Calculated properties

HSEsol+SOC run on SrNiH₆ (R3̄m), (112̄0) facet, 4.7 Å thick layer finished: calculated energy gap = 3.86 eV
HSE06 run on BeTlBr3 (C2/m), (001) surface, 5.4 Å film finished: ionisation energy = 7.32 eV
PBEsol run on NbV₄In (F4̄3m) finished: N(E) within ~0.4 eV of E_F = 1.232 states/eV per atom
optB88-vdW run on Hf₂ZrSnSe₈ (P2/m), neutral selenium vacancy defect (Vac(Se)) (site 4 of 4), 24-atom cell, μ_i = μ_i(pure element) (remark: doubtful: it includes the strain energy of another functional's geometry) finished: defect formation enthalpy ΔH_f = 3.91 eV
HSE06 run on K₂TaSnO₆ (Fm3̄m) finished: N(E) within ~0.4 eV of E_F = 0.409 states/eV per atom
PET-OMat-S (machine-learned potential) run on CoPd₂Al₃ (P4/mmm) (remark: without LO-TO splitting) finished: ω_max(Γ) = 356 cm-1
r2SCAN+D3(BJ) run on RbKSe₅ (Cm) finished: harmonic mean of the directional hole effective masses = 0.464 m0
PBEsol+DMFT run on NiRe2O8 (P-3m1) finished: largest persistent d-electron local moment in the paramagnet = 1.811 μB, largest instantaneous d-shell magnetic moment = 1.876 μB
HSE06 run on Hf3Zn3N (Fd-3m), Ga substituting for Zn (12-fold site), 1 in 12 finished: substitutional energy = -0.43 eV
r2SCAN run on Ba2BiTaO6 (R-3), Co substituting for Ta, 1 in 4 finished: total magnetization of the cell = 2 μB, largest single-site spin moment (m_max) = 2.354 μB
PBEsol run on strontium tungsten oxide, (010) slab, thickness t ≈ 12 Å (ordered-cell indices), S substitution at the outermost O sites finished: average nearest-neighbor distance ⟨d_NN⟩ = 1.972 Å, thickness d from the bottommost to the topmost atom = 11.92 Å, substituent–host NN distance in the slab = 2.176 Å
AM05 run on CsMgInAs2 (C2/m), (010) surface, 4.4 Å film finished: ionisation energy = 3.84 eV